First-principles data

formula; symmetry; case; method; remark; result; experimental value
In5PAs2Sb2; I-4m2, tetragonal; -; r2SCAN; -; volume 30.5 Å³/atom; -
K4W2OCl10; I4/mmm, tetragonal; -; LDA; -; density of states within about 0.4 eV of the Fermi level 0.609 states/eV per atom; -
Zr2Nb3Fe; R-3m, rhombohedral; ruthenium incorporated on the iron sublattice, site fraction 1/4; mBEEF; -; density of states within about 0.4 eV of the Fermi level 0.903 states/eV per atom; -
(010) HfZrSn surface; Pnma, orthorhombic; film thickness 9.6 Å; r2SCAN; -; density of states within about 0.2 eV of the Fermi level 1.130 states/eV per atom; -
BaMg5Au2; Immm; (010) surface, 12.4 Å film; PBEsol; -; density of states within about 0.2 eV of the Fermi level 0.556 states/eV per atom; -
Ba2Bi2S5; C2/m, monoclinic; -; HSE06; -; formation energy -1.20 eV/atom; -
(100) Ir2PdSi2 surface; P4/mbm, tetragonal; film thickness 14.0 Å; r²SCAN+SOC; -; density of states within about 0.2 eV of the Fermi level 0.408 states/eV per atom; -
Zr3Fe2Cu; P4/mmm, tetragonal; -; PBEsol; -; "reflectance at 589 nm 57.48 %; refractive index at 589 nm 3.541; extinction coefficient at 589 nm 3.562; refractive index at 193 nm 1.042; extinction coefficient at 193 nm 2.522"; -
Ag2SnTe3; Cmc21, orthorhombic; -; HSE06; -; volume 33.9 Å³/atom; -
Sc10Sb5As3Se2; Pm, monoclinic; -; r²SCAN+SOC; doubtful: it includes the strain energy of another functional's geometry; energy of mixing from Sc5Sb4Se and Sc5As4Se in the I4/m structure 24.85 meV/atom; -
Y2CuGe6; Amm2, orthorhombic; -; PBEsol; -; density of states within about 0.2 eV of the Fermi level 0.222 states/eV per atom; -
(110) VFeGa surface; I4mm, tetragonal; film thickness 10.0 Å; HSE06; -; density of states within about 0.2 eV of the Fermi level 0.505 states/eV per atom; -
zinc tantalate (ZnTa2O6); P42/mnm, tetragonal; silver incorporated on the tantalum sublattice, site fraction 1/8; HISS; -; "theoretical widest gap near the Fermi level 2.549 eV; theoretical gap between filled and empty levels 2.096 eV"; undoped ZnTa2O6 (Pbcn): band gap = 4.36 eV
In2GaAs2Sb; Pmm2, orthorhombic; -; LDA; -; theoretical gap between filled and empty levels 0.000 eV; -
NiCu5Al4; P3m1; Sn substituting for Al (site 1 of 4), 25% Sn; LDA; doubtful; "net spin moment of the cell 0.006 μB; largest spin moment on one atom 0.006 μB"; -
Sr2Pd; I4/mmm, tetragonal; gold incorporated on the palladium sublattice, site fraction 1/9; HSE06; doubtful: it includes the strain energy of another functional's geometry; substitution energy -0.03 eV; -
La3Zn2Sn2; Immm; (010) surface, 9.0 Å film; r²SCAN+SOC; -; density of states within about 0.2 eV of the Fermi level 0.913 states/eV per atom; -
(110) Mg2YAg surface; F-43m, cubic; film thickness 12.4 Å; r2SCAN; -; "mean distance to the nearest neighbour 2.907 Å; distance between the film's outermost nuclei 12.09 Å; shortest distance between two atoms 2.808 Å"; -
(001) LiUN2 surface; I41/amd, tetragonal; film thickness 13.8 Å; r2SCAN; doubtful: it includes the strain energy of another functional's geometry; surface energy 0.82 J/m2; -
PtPdCu2; Fm-3m, cubic; -; LDA; -; "density of states within about 0.2 eV of the Fermi level 1.245 states/eV per atom; mean Fermi velocity 2.157 10⁵ m/s"; -
CZTS (Cu2ZnSnS4); I-4, tetragonal; molybdenum incorporated on the zinc sublattice, site fraction 1/4; r2SCAN; -; "lattice constant a 5.412 Å; lattice constant c 10.91 Å; mean distance from the doped site to its 4 nearest neighbours 2.307 Å; change in volume per atom 0.696 %"; -
europium(II) hydride (EuH2); Pnma, orthorhombic; (001)-oriented surface, film thickness 6.9 Å; PBEsol; -; largest spin moment on one atom 6.617 μB; -
V4AlC2P; P-6m2, hexagonal; -; PBEsol; -; density of states within about 0.4 eV of the Fermi level 0.498 states/eV per atom; -
Mg3MoO6; R3, rhombohedral; neutral magnesium on the molybdenum site, simulation box of 70 atoms; OFR2; -; "theoretical widest gap near the Fermi level 2.083 eV; theoretical gap between filled and empty levels 0.000 eV"; -